r²SCAN+rVV10 predicts that the etch step (*O)3SiCl + HCl(g) + H2O(g) → (*O)2SiCl2 + *OH + H2O(g) (HCl breaking the Si-O back bond, with H2O as the proton's relay) on Cl/α-cristobalite SiO2(101) at a coverage of 4.9 nm⁻² (1.63 nm² supercell) has an interatomic distance between the newly bonded Si and Cl atoms in the product of 2.05 Å and an interatomic distance between the newly bonded O and H atoms in the product of 0.96 Å.
r²SCAN+rVV10 gives the etch step (*Ge)(*Si)SiCl2 + Cl(g) → (*Ge)SiCl3 + *Si• (Cl• breaking the Si-Si back bond; once the site has reacted with 1 Cl2) on Si0.5Ge0.5(100)-(2×1) with its dimer atoms each bearing one Cl (surface unit cell of 1.22 nm²) (remark: includes the strain of a crowded layer; one random arrangement of the alloy; the path was followed in a higher electronic state) a new silicon–chlorine bond length in the product of 2.05 Å.